Computed values

crystal  case  method  remark  IR band intensity per simulation cell (electric field along the surface normal) [km/mol]
α-cristobalite SiO2(101) surface with 4.9 single silanol groups per nm²  band of the O-H stretch of hydrogen-bonded OH bonded to Si (one mode per cell) at the reacting site after the step O-SiMe3* + AlMe2(OiPr) → O-AlMe(OiPr)* + SiMe4 (earlier: SiMe3(NMe2) binds at O-H and loses NMe2 as HNMe2), cell area 1.6 nm²  rev-vdW-DF2  not checked against measurements; the product may have lower forms  450